ZnB₂C₈N₈ in P3̄m1 by rev-vdW-DF2 -> lattice constant a 7.501 Å, lattice constant c 5.900 Å, density 1.705 g/cm³, mean distance to the nearest neighbour 1.255 Å
GaAl₂Bi₃ in P3m1 by r²SCAN -> bulk modulus 44 GPa
WO₃ in P4/nmm, +2.25% shear strain between [100] and [001] by vdW-DF3-opt2 (remark: doubtful) -> hole mass (harmonic mean over directions) 1.674 m_e
CaMnO₃ in Pm3̄m by GGA-PBEsol (remark: not the ground state) -> density of states within about 0.2 eV of the Fermi level 0.432 states/eV per atom, spin polarisation near the Fermi level 97.92 %, largest spin moment on one atom 2.398 μB; vs observed: CaMnO3 (perovskite, Pnma): ordered moment 2.6 μB (for Mn, neutron diffraction)